According to r2SCAN+rVV10, an individual aluminum atom adsorbed on the (110) surface of copper under an equibiaxial compressive strain of 3% (remark: the adatom is metastable, as it's lower once it enters or rearranges the surface) has a distance to the closest Cu atom at the energetically most favorable site of 2.46 Å, a vertical distance above the outermost atom of the clean surface, at the minimum-energy site of 1.21 Å, a QTAIM (Bader) charge at the minimum-energy site of 1.07 e and a magnitude of the adatom's Hirshfeld magnetic moment (spin only) at the lowest-energy site of 0.00 Bohr magnetons.